Simulation summary

The (11-20) facet of HgTiN2 [P3m1] (slab thickness = 3.4 Å) was studied in PBE, where its surface energy σ equals 0.9 J m⁻².
A neutral nitrogen vacancy (site 6 of 6) in In5AlN6 [P3m1] (supercell size: 36 atoms, reference: pure elements) was studied in r2SCAN+D3(BJ), where its E_f equals 2.7 eV.
Within HSE06@PBE, the (10-10) facet of zinc(II) oxide (slab thickness = 8.4 Å) is found to have a calculated band gap of 2.7 eV. In experiments on bulk ZnO (P63mc), the band gap is 3.2 eV (300 K).
The (100) surface of TiSiO4 [Pmn21] (5.7 Å film) was studied in PBE, where its mean nearest-neighbour distance equals 1.706 Å, its vertical distance between the film's topmost and bottommost nuclei equals 5.632 Å and its minimum distance between any two atoms equals 1.644 Å.
Na2HgSI [P4/mmm] was studied in PBEsol (remark: doubtful), where its DOS within ~0.4 eV of E_F equals 0.068 states/eV per atom.
A sheet of ZrPtS2Se2 [Pm] (2 layers) was studied in HSE06@PBE (remark: doubtful), where its CBM depth below vacuum equals 5.3 eV.
Within PW91, arsenic on the oxygen site in baddeleyite-type TaNO (on 1 of 8 sublattice sites) (remark: doubtful: it includes the strain energy of another functional's geometry) is found to have a ΔE_sub of 8.5 eV.
Within PBE, IrPt [P4/mmm] is found to have a density of 21.36 g/cc, a mean nearest-neighbour distance of 2.767 Å, a mean Pt–neighbor distance (12 nearest neighbors) of 2.772 Å and a mean Ir–neighbor distance (12 nearest neighbors) of 2.772 Å.
Within r²SCAN, the (1 1 1) facet of cuprite-type silver(I) oxide (slab thickness = 5.6 Å) is found to have an ionization potential of 5.4 eV.
Titanium on the hafnium site in HfTa2NbN4 [P-6m2] (on 1 of 4 sublattice sites) was studied in PET-OMAD-S (machine-learned potential), where its ΔE_sub equals -0.2 eV.
A free-standing 2D crystal of SnPt2S2Te2Se2 was studied in LDA, where its ionization potential equals 5.8 eV.
The (1 0 0) facet of In3PAs2 [I-4m2] (slab thickness = 8.5 Å) was studied in rev-vdW-DF2, where its ionization potential equals 5.0 eV.
Within LDA, the (110) surface of CoNiAl2 [P4/mmm] (6.1 Å film) is found to have an E_vac − E_F of 4.9 eV.
ScInSi2O7 [C2] was studied in PBE, where its hole eff. mass (directional harmonic avg.) equals 2.401 m0.
Within PBE+D3(BJ), Ga3Te2Se [C2/m] is found to have an average volume per atom of 28 Å³ per atom.
Within vdW-DF-cx, gallium on the magnesium site in Mg2Mn3AlSe8 [R-3m] (on 1 of 4 sublattice sites) is found to have a DOS within ~0.4 eV of E_F of 0.392 states/eV per atom, a spin polarization near the Fermi level of 50.87 %, a total magnetic moment per cell of 24.55 μ_B and a largest local magnetic moment (spin contribution) of 3.993 μ_B.
Within PET-OMat-S (machine-learned potential), germanium on the phosphorus site in TlInP2S7 [C2] (on 1 of 6 sublattice sites) is found to have a ΔE_sub of 0.6 eV.
Within PBE, the (0001) facet of hcp copper (slab thickness = 12.6 Å) is found to have an E_vac − E_F of 4.8 eV. Measurements on Cu (fcc, Fm-3m) find a work function of 4.4 eV (polycrystal).
Within PBEsol, sulfur on the nitrogen site in Mg2SnSiN4 [I-4] (doped with 25% sulfur) is found to have a calculated largest eigenvalue gap in the neighborhood of the Fermi level of 0.882 eV and a calculated energy separation between the highest filled and lowest empty states of 0.000 eV.
Within LDA, GaVC2 [R3m] is found to have a calculated smallest direct gap of 1.369 eV.
Cd3In2GeO8 [Cm] was studied in r²SCAN, where its calculated band gap equals 0.8 eV.
A (100) film of NaFeAs (about 8 Å thick (on the ordered crystal's own axes), with Ga for the outermost As) was studied in PBE, where its calculated band gap equals 0.0 eV.
Neutral interstitial silicon in Mg6SiGe2 [Immm] (supercell size: 36 atoms, reference: pure elements) was studied in LDA, where its E_f equals 2.6 eV.
Within MACE-MPA-0 (machine-learned potential), PbRuO4 [P-42_1m] is found to have a ΔH_f of -1.1 eV per atom.